With DFT-r2SCAN, we obtain for BaIrSi (space group P2$_{1}$3) a mean atomic volume of 24.4 Å³/atom.

Calculations on CuCdGaSe3 (space group Cm) with DFT-HSE06 yield a mean atomic volume of 24.3 Å³/atom.

With DFT-r2SCAN, we obtain for Hf$_{2}$AlSi$_{2}$ (space group Immm) a mean atomic volume of 16.6 Å³/atom.

With HSEsol, we obtain for Rb$_{16}$K$_{7}$MgRh$_{8}$Cl$_{48}$ (space group Cm) a mean atomic volume of 31.3 Å³/atom.

Calculations on Rh$_{2}$BiSb (space group P$\bar{6}$m2) with r2SCAN+rVV10 yield a mean atomic volume of 19.8 Å³/atom.

Calculations on Th$_{8}$Pd$_{30}$Zn$_{2}$O (space group P4/mmm) (ISPIN = 1) with DFT-r2SCAN yield a mean atomic volume of 17.5 Å³/atom.

With DFT-r2SCAN, we obtain for Hf$_{2}$Ir$_{6}$H (space group Fm$\bar{3}$m) a mean atomic volume of 13.8 Å³/atom.

Calculations on ordered Sr$_{0.25}$Ca$_{0.75}$TiO$_{3}$ (space group Pm) with DFT-HSE06 yield a mean atomic volume of 11.3 Å³/atom.

Calculations on BaAg2SnTe4 (space group I222) with DFT-r2SCAN yield a mean atomic volume of 34.8 Å³/atom.

Calculations on Lu3Si4 (space group Cmcm) with r2SCAN+rVV10 yield a mean atomic volume of 18.7 Å³/atom.

With DFT-r2SCAN, we obtain for TiNiIr$_{2}$ (space group P4/mmm) a mean atomic volume of 13.4 Å³/atom.

With DFT (LDA), we obtain for Ta$_{2}$V$_{3}$C$_{4}$ (space group C2/m) a mean atomic volume of 10.2 Å³/atom.